Computed values

crystal; system; method; remark; result
Cl on O's site in amorphous Ga-Zn oxide (Ga:Zn = 1:2); charge +1, as a chloride ion, with Cl bonded to Ga at 2.28 Å, Zn at 2.43 Å, Zn at 2.48 Å; r2SCAN meta-GGA; a learned potential made the glass; "highest harmonic wavenumber of the defect with the host atoms frozen 286 cm-1; atoms-in-molecules (AIM) charge on that chlorine atom -0.63 e"
interstitial F in amorphous In-Ga-Zn oxide (In:Ga:Zn = 1:2:1); charge -1, as a fluoride ion, with F bonded to Ga at 2.11 Å, Zn at 2.12 Å, Ga at 2.34 Å, In at 2.49 Å; r2SCAN meta-GGA; a learned potential made the glass; "highest harmonic wavenumber of the defect with the host atoms frozen 322 cm-1; atoms-in-molecules (AIM) charge on that fluorine atom -0.82 e"
Cl_i in a-In-Ga-O (In:Ga = 1:1); charge -1, as a chloride ion, with Cl bonded to Ga at 2.24 Å, In at 2.49 Å; r2SCAN meta-GGA; a learned potential made the glass; "highest harmonic wavenumber of the defect with the host atoms frozen 335 cm-1; atoms-in-molecules (AIM) charge on that chlorine atom -0.61 e"
one F atom replacing one O atom in amorphous In-Ga-Zn oxide (In:Ga:Zn atomic ratio 4:1:1); charge -1, as a fluoride ion, with two electrons trapped near it, with F bonded to In at 2.10 Å, In at 2.28 Å; r2SCAN meta-GGA; "a learned potential made the glass; the ion has left its site, so it's more like an interstitial near a neutral vacancy; in a larger cell the conduction band may take its electrons"; "highest harmonic wavenumber of the defect with the host atoms frozen 366 cm-1; atoms-in-molecules (AIM) charge on that fluorine atom -0.79 e"
substitutional fluorine impurity (F_O) in amorphous InGaZnO4 prepared by melt quenching at 3 K/ps; charge -1, as a fluoride ion, with two electrons trapped near it, with F bonded to Ga at 1.96 Å, Ga at 2.26 Å, Ga at 2.28 Å; r2SCAN meta-GGA; "a learned potential made the glass; in a larger cell the conduction band may take its electrons"; "highest harmonic wavenumber of the defect with the host atoms frozen 366 cm-1; atoms-in-molecules (AIM) charge on that fluorine atom -0.81 e"
one Cl atom replacing one O atom in amorphous In-Ga-Zn oxide (In:Ga:Zn atomic ratio 1:3:2); charge +1, as a chloride ion, with Cl bonded to Zn at 2.27 Å, Zn at 2.55 Å, Ga at 2.59 Å, In at 2.87 Å; r2SCAN meta-GGA; a learned potential made the glass; "highest harmonic wavenumber of the defect with the host atoms frozen 313 cm-1; atoms-in-molecules (AIM) charge on that chlorine atom -0.65 e"
one Cl atom replacing one O atom in amorphous In-Ga-Zn oxide (In:Ga:Zn atomic ratio 1:1:2); charge +1, as a chloride ion, with Cl bonded to In at 2.51 Å, In at 2.57 Å; r2SCAN meta-GGA; a learned potential made the glass; "highest harmonic wavenumber of the defect with the host atoms frozen 264 cm-1; atoms-in-molecules (AIM) charge on that chlorine atom -0.63 e"
interstitial F in amorphous In-Ga oxide (In:Ga = 1:2); charge -1, as a fluoride ion, with F bonded to Ga at 2.01 Å, In at 2.21 Å, In at 2.30 Å; r2SCAN meta-GGA; a learned potential made the glass; "highest harmonic wavenumber of the defect with the host atoms frozen 396 cm-1; atoms-in-molecules (AIM) charge on that fluorine atom -0.79 e"
interstitial H2O (molecular or as 2 OH) in a-In-Ga-Zn-O with In:Ga:Zn = 3:1:2; charge 0, as two hydroxyls, with O bonded to Zn at 2.06 Å, In at 2.14 Å, and O bonded to Ga at 1.96 Å, In at 2.34 Å; r2SCAN meta-GGA; a learned potential made the glass; "highest harmonic wavenumber of the defect with the host atoms frozen 3627 cm-1; mean QTAIM charge of those O atoms -1.28 e"
Cl_i in a-In-Ga-O (In:Ga = 2:1); charge -1, as a chloride ion, with Cl bonded to In at 2.61 Å, In at 2.61 Å, In at 2.89 Å; r2SCAN meta-GGA; a learned potential made the glass; "highest harmonic wavenumber of the defect with the host atoms frozen 263 cm-1; atoms-in-molecules (AIM) charge on that chlorine atom -0.68 e"
substitutional F on the O site in amorphous In-Zn-O (In:Zn = 1:2); charge +1, as a fluoride ion, with F bonded to Zn at 1.99 Å, In at 2.13 Å, In at 2.26 Å; r2SCAN meta-GGA; a learned potential made the glass; "highest harmonic wavenumber of the defect with the host atoms frozen 401 cm-1; atoms-in-molecules (AIM) charge on that fluorine atom -0.79 e"
F_i defect in amorphous In-Ga-Zn oxide, cation ratio In:Ga:Zn = 1:4:1; charge -1, as a fluoride ion, with F bonded to Ga at 2.06 Å, In at 2.14 Å; r2SCAN meta-GGA; a learned potential made the glass; "highest harmonic wavenumber of the defect with the host atoms frozen 362 cm-1; atoms-in-molecules (AIM) charge on that fluorine atom -0.79 e"